DFT results

Q: What does HSE06+D3(BJ) give for ErHAt$_2$ (No. 194) (remark: doubtful)?
A: The calculated band gap is 2.46 eV.